Computed values

Hf3ZrNb2V2N8 (P1) was studied in r2SCAN+rVV10, where its density of states within about 0.4 eV of the Fermi level equals 0.246 states/eV per atom.

Within HSE06, the (11-20) MgCdZn2Te4 surface (R3m) (6.6 Å film) is found to have a mean distance to the nearest neighbour of 2.659 Å, a distance between the film's outermost nuclei of 5.011 Å and a shortest distance between two atoms of 2.595 Å.

the (110) SrGeN2 surface (I-42d) (8.0 Å film) was studied in PBEsol, where its surface energy equals 1.19 J/m2.

The (100) surface of AcZnPO (P4/nmm) (14.3 Å film) was studied in HSE06, where its computed smallest direct gap equals 1.710 eV.

Within optB86b-vdW, a (001) film of sodium antimony disulfide (NaSbS2) (about 11 Å thick, with Tl for the outermost Na) is found to have an electron affinity of 3.94 eV.

The Pb_{Mo} defect (15-fold site) in Mo4Ni3 (Cmmm) (1 in 16) was studied in N12, where its density of states within about 0.4 eV of the Fermi level equals 1.148 states/eV per atom.

the (001) Mn6Co5Pt surface (Immm) (12.1 Å film) was studied in r2SCAN, where its mean distance to the nearest neighbour equals 2.476 Å, its distance between the film's outermost nuclei equals 10.36 Å and its shortest distance between two atoms equals 2.443 Å.

The As_{O} defect (site 1 of 5) in BaMgTe2O7 (Ama2) (1 in 28) was studied in PBEsol, where its substitution energy equals 4.34 eV.

Within HSE06, a sheet of AuCoF6 (P-1) (3 layers) is found to have a computed band gap of 3.24 eV.

NiAuIn4 (P4/mmm) was studied in PBEsol, where its formation energy equals -0.20 eV/atom.

HfFeIr2CoNiGa2 (I212121) was studied in MACE-MPA-0 (machine-learned potential), where its formation energy equals -0.44 eV/atom.

Within r2SCAN, the Co_{Pd} defect (6-fold site) in La6Pd13Zn4 (Im-3m) (1 in 26) is found to have a lattice constant a of 9.680 Å, a mean distance from the doped site to its 6 nearest neighbours of 2.845 Å and a change in volume per atom of -1.020 %.

Within r2SCAN-L, a sheet of LiCdI3 (C2/m) (2 layers) is found to have an electron affinity of 3.41 eV.

Within mBEEF, Ca4Ir2PdPtN4 (Fmmm) is found to have a density of states within about 0.4 eV of the Fermi level of 0.353 states/eV per atom.

Cd5Se3Te2 (Imm2) was studied in LMBJ, where its electron effective mass equals 0.16 m_e.

Within r2SCAN, Cu4Zr2Te5S (Cm) is found to have a volume of 24.5 Å³/atom.